Computed values

Calculations on the reaction Ir(CH2CHCHCH2)(Cp)* + H* → Ir(CH2CHCHCH2)* + CpH* on Ir(211) with r²SCAN+rVV10//rev-vdW-DF2 (remark: this method puts whole depositions too far uphill) yield a reaction energy at infinite separation of the adsorbed species of -1.54 eV.
With HSE06 on r²SCAN geometries, we obtain for an O atom (neighbours Zn at 1.89 Å (which has 3 O), Zn at 1.99 Å (3 O), Zn at 2.03 Å (4 O), Zn at 2.31 Å (5 O), In at 2.64 Å (6 O); 2.53 Å from the defect) at an O vacancy (charge +1; the missing O was bonded to 3 Zn; nearest metals Zn at 1.7 Å, Zn at 1.8 Å, Zn at 2.1 Å, Zn at 2.9 Å and Zn at 3.2 Å) in a-InZnO (In:Zn = 1:2) (remark: a learned potential made the glass; it may ionize in a larger cell; this form is never the stable one in HSE06) an integrated s spin density within the atom's PAW sphere of 0.005 electrons and a p-electron spin moment of the atom within its PAW sphere of 0.057 electrons.
With rev-vdW-DF2, we obtain for the elementary step CHCO* + * → CHC* + O* on Cu(111) a length of the breaking C-O bond in the transition state of 1.82 Å, an imaginary frequency of the transition state (magnitude, rigid slab) of 488 cm^-1, a net charge on the adsorbate at the saddle point (Bader partitioning) of -1.26 e and a ΔE_ZPE‡ for the forward reaction of -0.08 eV.
With HSE06 on r²SCAN geometries (VASP), we obtain for Sn_Sb at the (111) intrinsic stacking fault in cubic InSb [F-43m, No. 216] (charge state -1) (remark: not checked against measurements; uncertain by about 0.005 eV from the potential step across the fault) a dopant segregation energy at the site closest to the fault plane, taken from the side of the polar fault with the lower dopant energy, negative values meaning segregation is favored of 0.016 eV and a dopant segregation energy at the most favorable site near the fault, taken from the side of the polar fault with the lower dopant energy, negative values meaning segregation is favored of 0.001 eV.